Calculated properties

- bct Sn [I4/mmm], (110) plane strained biaxially by +1.2%: PET-OMat-S (machine-learned potential) strain energy 0.932 meV atom⁻¹, average in-plane stress (σxx + σyy)/2 (tensile > 0) 0.423 GPa
- Hf6BSn2 [P-62m], on the lattice of Ti6BSn2: WC+SOC theoretical band gap 0.00 eV
- ZrMoTe₄ [Pmn2₁]: PBE+D3(BJ) ΔHf -0.45 eV atom⁻¹
- Hf₅S₆Se₄ [P3̄m1], 40% unlike-species pairs, P3̄m1 ordering: DFT-LDA (remark: doubtful: it includes the strain energy of another functional's geometry) relative energy E_rel (reference: P3m1 ordering) -2.263 meV atom⁻¹
- TiPtS₂Se₂ [P2/m]: HSE06 hybrid DFT (remark: doubtful: the step to a band edge, which was taken from another method's bands, may not hold here) theoretical direct band gap 0.837 eV
- WCrO₆ [P4/nmm]: DFT-LDA average DOS within approximately ±0.4 eV of the Fermi level 0.127 states/eV per atom
- Y3Si6N11 [P4bm], +2% uniaxial strain along [001]: DFT (PBE) mean lateral strain ε_lat -0.261 %
- Li₃CuB₄C₄ [P2/m], uniaxially strained by +3% along [001], zero transverse strain: PBEsol0 theoretical direct band gap 1.519 eV
- MnFe₃ [R3̄m]: PET-OMat-S (machine-learned potential) average volume per atom 11.2 Å^3/atom
- Cd₈S₇Se [P2/m]: r2SCAN meta-GGA average volume per atom 20.7 Å^3/atom
- Hf₂GeTiO₈ [Pm], at the lattice parameters of Hf₂ZrTiO₈: DFT (PBEsol) nearest-neighbor distance averaged over all atoms 1.945 angstrom, avg. NN distance at the Ge site (7 neighbors) 2.085 angstrom
- NbCu [R-3m]: LAK average DOS within approximately ±0.2 eV of the Fermi level 0.805 states/eV per atom, ⟨vF⟩ 5.868 10⁵ m/s
- Fe2CoNi [Pmma], +2% biaxial strain in the (010) plane: SevenNet-l3i5 (machine-learned potential) average volume per atom 11.5 Å^3/atom
- La₄C₂N₅ [C2/m]: DFT (PBEsol) average DOS within approximately ±0.4 eV of the Fermi level 0.254 states/eV per atom
- WMoO₆ [P4mm]: r2SCAN meta-GGA a-axis lattice constant 5.296 angstrom, lattice constant c 4.013 angstrom, crystallographic density Dx 5.545 g/cm^3, nearest-neighbor distance averaged over all atoms 1.811 angstrom
- ilmenite-type NaNbO₃ [R3̄], under uniaxial strain of -1% in the [112̄0] direction: PET-OMat-S (machine-learned potential) strain energy 0.560 meV atom⁻¹, uniaxial stress (tension positive) -1.322 GPa